{"compound": "slab model of the orthorhombic Pca21 HfO₂ (111) surface (free-standing, 4 cation layers)", "system": "polar axis along c, 4 H₂O adsorbed on each surface and 1 H⁺ transferred from the positive to the negative surface per 45 Å² cell", "method": "one-shot HSE06 on r2SCAN+rVV10 orbitals and geometries", "remark": "not checked against measurements; the lowest empty level may be a vacuum state; some molecules are loosely bound and turn easily; sensitive to the arrangement of H; the k-mesh can miss a band edge", "electron affinity (polarization's positive face) [eV]": 1.49, "electron affinity (polarization's negative face) [eV]": 0.55, "calculated band gap (counting any surface states) [eV]": 5.45}
{"compound": "slab model of the orthorhombic Pca21 ZrO₂ (010) surface (free-standing, 8 cation layers)", "system": "polar c axis, optimized in-plane lattice constants, as-cut surface areas used, unpassivated", "method": "one-shot HSE06 on r2SCAN+rVV10 orbitals and geometries", "remark": "not checked against measurements; the k-mesh can miss a band edge", "electron affinity (from the bulk band edge, mean of both faces) [eV]": 2.81}
{"compound": "antipolar Pbca Hf₀.₅Zr₀.₅O₂ (100) slab in vacuum (12 cation layers)", "system": "indices defined for lattice constants 10.0, 5.2, 5.1 Å, hafnium and zirconium occupying alternate planes, nothing adsorbed", "method": "r2SCAN+rVV10", "remark": "not checked against measurements; the k-mesh can miss a band edge", "electron affinity (from the bulk band edge, mean of both faces) [eV]": 3.31}
{"compound": "unsupported 6-cation-layer slab model of the rutile (P42/mnm) SnO₂ (101) surface", "system": "1 O_ads (peroxide)/27 Å² on each face", "method": "one-shot HSE06 on r2SCAN+rVV10 orbitals and geometries", "remark": "not checked against measurements; a one-shot gap may be too wide; the k-mesh can miss a band edge", "electron affinity (from the bulk band edge, mean of both faces) [eV]": 6.65}